Computed values

Ga4NP2As in Pmm2, on the lattice of Al4NP2As | HSE06 | mean distance to the nearest neighbour 2.233 Å | mean distance from the Ga site to its first shell of neighbours 2.246 Å
CrNi5 in Cmmm | PET-OMat-S (machine-learned potential) | bulk modulus 191 GPa
Pb5Se4Te in P-6m2 | GFN1-xTB (tight binding) | lowest optical phonon at the zone centre (negative if imaginary) -38.59 cm⁻¹
CdAl7 in Fm-3m | r²SCAN | volume 16.7 Å³ per atom
Co$_6$ZnGe in P4/mmm, spins ferromagnetic | HSE06 | net magnetic moment 1.39 μB per atom
HfMnPd6 in P4/mmm | LDA | calculated band gap 0.00 eV
Ag$_8$Ni in I4/mmm | PBEsol | lattice constant a 8.502 Å | lattice constant c 3.969 Å | density 10.67 g/cm³ | mean distance to the nearest neighbour 2.778 Å
Pt5Ni4Cu in P4/mmm | PET-OMat-S (machine-learned potential) | elastic constant C44 101.8 GPa | Poisson's ratio (Hill average) 0.330 | longitudinal speed of sound in a polycrystal 4.446 km/s | transverse speed of sound in a polycrystal 2.240 km/s | elastic Debye temperature 314.7 K